First-principles data

compound & symmetry & system & theory & remark & result \\
\hline
zinc blende SiGe & - & copper interstitial defect (Cu_i), chemically ordered alloy, total spin moment of 0 μ_B in the +1 charge state and 1 μ_B in the 0 charge state & r2SCAN & - & generalized coordinate change ΔQ, charge states +1/0 0.42 amu^½ Å; maximum displacement of any atom between the q = +1 and q = 0 geometries 0.02 Å \\
HZO & Pc, No. 7 & nitrogen interstitial defect (N_i), net spin moment: 0 μB for charge -1, 1 μB for charge -2 & r2SCAN & one charge is never the lowest (negative U) & generalized coordinate change ΔQ, charge states -1/-2 3.53 amu^½ Å; maximum displacement of any atom between the q = -1 and q = -2 geometries 0.42 Å \\
ceria (CeO2) & Fm-3m & vacancy of O, net spin 1 μB at charge +1 and 2 μB at charge 0 & HSE06 & - & generalized coordinate change ΔQ, charge states +1/0 1.31 amu^½ Å; maximum displacement of any atom between the q = +1 and q = 0 geometries 0.11 Å \\
monoclinic hafnia & P21/c, No. 14 & silicon at the hafnium position next to silicon at the hafnium position (SiHf–SiHf), μ_tot(q = -2) = 0 μB, μ_tot(q = -3) = 1 μB, q = -2 in a metastable atomic configuration & HSE06 & one charge is never the lowest (negative U); the pair isn't bound at some charges & generalized coordinate change ΔQ, charge states -2/-3 5.79 amu^½ Å; maximum displacement of any atom between the q = -2 and q = -3 geometries 0.60 Å \\
near-interface H interstitial in the m-ZrO2(001)/a-SiO2 stack & - & 6.8 Å inside a-SiO2 from interface 2, coordinated by 1 O (q = +1) or 1 Si (q = -1) & HSE06 & one site in one model; its depth differs with its charge; this method missed its lab check; includes rebonding & offset ΔQ of the potential energy minima in the configuration coordinate diagram, +1/-1 9.1 amu^½ Å \\
wurtzite aluminum nitride & P63mc, No. 186 & cobalt at the aluminum position (CoAl), net spin moment: 5 μB for charge +1, 4 μB for charge 0 & DD-r2SCAN & - & generalized coordinate change ΔQ, charge states +1/0 0.70 amu^½ Å; maximum displacement of any atom between the q = +1 and q = 0 geometries 0.06 Å \\
4H-silicon carbide & - & beryllium at the silicon position next to titanium at the silicon position (BeSi–TiSi), Si_h–Si_k site pair, M(q = -1) = 1 μ_B, M(q = -2) = 0 μ_B & HSE06 & - & generalized coordinate change ΔQ, charge states -1/-2 1.12 amu^½ Å; maximum displacement of any atom between the q = -1 and q = -2 geometries 0.23 Å \\
α-aluminum oxide & - & nickel at the aluminum position (NiAl), net spin moment: 2 μB for charge -1, 1 μB for charge -2 & HISS & - & generalized coordinate change ΔQ, charge states -1/-2 2.51 amu^½ Å; maximum displacement of any atom between the q = -1 and q = -2 geometries 0.27 Å \\
monoclinic zirconium dioxide & - & zirconium self-interstitial (Zr_i), μ_tot(q = 0) = 0 μB, μ_tot(q = -1) = 1 μB, q = 0 in a metastable atomic configuration & HSE06 & - & generalized coordinate change ΔQ, charge states 0/-1 7.36 amu^½ Å; maximum displacement of any atom between the q = 0 and q = -1 geometries 0.65 Å \\
N_O near the a-HfO2/a-InGa3Zn2O8 interface & - & interface 1, depth 0.1 Å into a-InGa3Zn2O8, CN(Hf) = 2, CN(In) = 1 & HSE06 & one site in one model; one charge is only metastable; the glass itself may hold the carrier; includes a wider rearrangement of the stack; not converged with the cell's size; this method missed its lab check; includes rebonding & offset ΔQ of the potential energy minima in the configuration coordinate diagram, +2/-1 48.6 amu^½ Å \\
rutile (titania) & - & osmium at the titanium position (OsTi), net spin moment: 1 μB for charge +3, 2 μB for charge +2 & HSE06 & depends on the cell's size & generalized coordinate change ΔQ, charge states +3/+2 1.66 amu^½ Å; maximum displacement of any atom between the q = +3 and q = +2 geometries 0.07 Å \\
wurtzite gallium(III) nitride & P63mc, No. 186 & boron at the gallium position next to lithium at the gallium position (BGa–LiGa), μ_tot(q = +1) = 1 μB, μ_tot(q = 0) = 0 μB, q = +1 in a metastable atomic configuration & r2SCAN & the same atoms are lower as another defect; the spin is unsure; one charge would lose its carrier to a band & generalized coordinate change ΔQ, charge states +1/0 0.79 amu^½ Å; maximum displacement of any atom between the q = +1 and q = 0 geometries 0.09 Å \\
diamond cubic silicon & - & substitutional boron impurity next to a manganese interstitial defect (B_Si–Mn_i), net spin moment: 5 μB for charge +1, 4 μB for charge 0 & HISS & - & generalized coordinate change ΔQ, charge states +1/0 0.95 amu^½ Å; maximum displacement of any atom between the q = +1 and q = 0 geometries 0.07 Å \\
zinc-blende ZnS & F-43m & S on Zn's site, net spin 0 μB at charge +2 and 1 μB at charge +1 & HISS & the spin is unsure & generalized coordinate change ΔQ, charge states +2/+1 4.97 amu^½ Å; maximum displacement of any atom between the q = +2 and q = +1 geometries 0.41 Å \\
diamond-cubic Ge & Fd-3m & Al on Ge's site next to N on Ge's site, net spin 1 μB at charge -1 and 0 μB at charge -2 & DD-r2SCAN & one charge is never the lowest (negative U) & generalized coordinate change ΔQ, charge states -1/-2 3.44 amu^½ Å; maximum displacement of any atom between the q = -1 and q = -2 geometries 0.36 Å \\
tetragonal germania & - & silver at the germanium position (AgGe), μ_tot(q = +1) = 0 μB, μ_tot(q = 0) = 1 μB, q = +1 in a metastable atomic configuration & r2SCAN & - & generalized coordinate change ΔQ, charge states +1/0 0.99 amu^½ Å; maximum displacement of any atom between the q = +1 and q = 0 geometries 0.09 Å \\
antiferrodistortive STO & - & cobalt at the titanium position (CoTi), net spin moment: 2 μB for charge +1, 1 μB for charge 0 & r2SCAN & the same atoms are lower as another defect; the spin is unsure; depends on the cell's size; may include a distortion of the host itself & generalized coordinate change ΔQ, charge states +1/0 2.09 amu^½ Å; maximum displacement of any atom between the q = +1 and q = 0 geometries 0.13 Å \\
α-quartz silicon dioxide & - & aluminum at the silicon position next to arsenic at the silicon position (AlSi–AsSi), net spin moment: 0 μB for charge 0, 1 μB for charge -1 & DD-r2SCAN & one charge is never the lowest (negative U) & generalized coordinate change ΔQ, charge states 0/-1 5.05 amu^½ Å; maximum displacement of any atom between the q = 0 and q = -1 geometries 0.59 Å \\
hexagonal lanthana & - & nitrogen at the oxygen position (NO), μ_tot(q = +7) = 0 μB, μ_tot(q = +6) = 1 μB, q = +7 in a metastable atomic configuration & HISS & it has rearranged away from the named sites; one charge is never the lowest (negative U); an unsure charge correction & generalized coordinate change ΔQ, charge states +7/+6 3.30 amu^½ Å; maximum displacement of any atom between the q = +7 and q = +6 geometries 0.18 Å \\
rutile stannic oxide & - & aluminum at the tin position (AlSn), net spin moment: 1 μB for charge 0, 0 μB for charge -1 & DD-r2SCAN & - & generalized coordinate change ΔQ, charge states 0/-1 2.92 amu^½ Å; maximum displacement of any atom between the q = 0 and q = -1 geometries 0.21 Å \\
bixbyite indium(III) oxide & - & sodium at the indium position (NaIn), at the In site with 6 O neighbors (average distance 2.18 Å), spin moment 1 μB in the -1 charge state and 0 μB in the -2 charge state & DD-r2SCAN & one charge is never the lowest (negative U) & generalized coordinate change ΔQ, charge states -1/-2 3.20 amu^½ Å; maximum displacement of any atom between the q = -1 and q = -2 geometries 0.17 Å \\
cubic diamond (carbon) & - & substitutional cadmium impurity (CdC), net spin moment: 2 μB for charge 0, 1 μB for charge -1 & r2SCAN & - & generalized coordinate change ΔQ, charge states 0/-1 0.55 amu^½ Å; maximum displacement of any atom between the q = 0 and q = -1 geometries 0.04 Å \\
beta-silicon nitride & P63/m, No. 176 & technetium at the silicon position (TcSi), net spin moment: 2 μB for charge +1, 1 μB for charge 0 & DD-r2SCAN & - & generalized coordinate change ΔQ, charge states +1/0 1.13 amu^½ Å; maximum displacement of any atom between the q = +1 and q = 0 geometries 0.09 Å \\
cubic Y2O3 & Ia-3 & N on O's site, net spin 1 μB at charge +2 and 0 μB at charge +1 & HSE06 & one charge is never the lowest (negative U); the spin is unsure & generalized coordinate change ΔQ, charge states +2/+1 2.24 amu^½ Å; maximum displacement of any atom between the q = +2 and q = +1 geometries 0.11 Å \\
zinc blende gallium(III) phosphide & F-43m, No. 216 & palladium at the gallium position (PdGa), net spin moment: 2 μB for charge +1, 3 μB for charge 0 & DD-r2SCAN & the spin is unsure & generalized coordinate change ΔQ, charge states +1/0 1.34 amu^½ Å; maximum displacement of any atom between the q = +1 and q = 0 geometries 0.07 Å \\
interstitial H near the pseudomorphic Al0.25Ga0.75As/GaAs(001) interface & - & distance from interface 1 0.1 Å into GaAs, charge +1 structure bonded to 1 As + 1 Ga, charge -1 structure bonded to 1 Ga & HSE06 & one site in one model; this method missed its lab check; includes rebonding & offset ΔQ of the potential energy minima in the configuration coordinate diagram, +1/-1 10.4 amu^½ Å \\
zinc-blende InP & F-43m & Pt on In's site, net spin 2 μB at charge +1 and 3 μB at charge 0 & r2SCAN & the spin is unsure & generalized coordinate change ΔQ, charge states +1/0 1.95 amu^½ Å; maximum displacement of any atom between the q = +1 and q = 0 geometries 0.08 Å \\
In_Al near the a-Al2O3/a-InGa3Zn2O8 interface & - & 4-coordinated site (all O) in amorphous InGa3Zn2O8, 0.0 Å away from interface 2 & HSE06 & one site in one model; involves a charge at which the stack's own anions bond to each other; not converged with the cell's size; this method missed its lab check; includes rebonding & offset ΔQ of the potential energy minima in the configuration coordinate diagram, +2/0 10.0 amu^½ Å \\
zinc blende ZnTe & - & missing tellurium atom (VTe), net spin moment: 0 μB for charge +2, 1 μB for charge +1 & HISS & one charge is never the lowest (negative U) & generalized coordinate change ΔQ, charge states +2/+1 8.65 amu^½ Å; maximum displacement of any atom between the q = +2 and q = +1 geometries 0.94 Å \\
oxygen vacancy near the HfO2/GaAs(110) interface & - & IF 1, upper (110) GaAs face against HfO2, depth 0.0 Å in GaAs, NN: 1 Ga, 1 Hf & HSE06 & one site in one model; one charge is only metastable; this method missed its lab check; includes rebonding & offset ΔQ of the potential energy minima in the configuration coordinate diagram, +2/0 12.0 amu^½ Å \\
H_i near the a-ZrO2/a-Al2O3 interface & - & 4.2 Å inside a-ZrO2 from interface 2, coordinated by 1 O (q = +1) or 2 Zr (q = -2) & HSE06 & one site in one model; this method missed its lab check; includes rebonding & offset ΔQ of the potential energy minima in the configuration coordinate diagram, +1/-1 11.2 amu^½ Å \\
Zn_Hf near the a-HfO2/a-In3GaZn2O8 interface & - & 6-coordinated site (all O) in amorphous HfO2, 5.4 Å away from interface 1 & HSE06 & one site in one model; a metastable level; involves a charge at which the stack's own anions bond to each other; this method missed its lab check; includes rebonding & offset ΔQ of the potential energy minima in the configuration coordinate diagram, 0/-1 15.6 amu^½ Å \\